HfO2 (amorphous, 6.7 surface OH per nm²), surface O atom (bonded to H and Hf, and to Ti of the adsorbate; accepting an H bond from O; 1.7 Å below the adsorbate-free surface's top heavy atom) beside the adsorbed product of the step O-H* + Ti(OiPr)4 → O-Ti(OiPr)3* + iPrOH, surface concentration Γ = 0.84 nm⁻² | PBEsol ΔSCF on r2SCAN+rVV10 geometries (remark: its lab check passed, but had no case like this; one small patch, and a learned potential made the glass; the product may have lower forms) | core-level O 1s binding energy (from the vacuum level of the adsorbate-free surface, calibrated to one measured line): 536.25 eV | core-level O 1s binding-energy shift (relative to the substrate's own line): 1.74 eV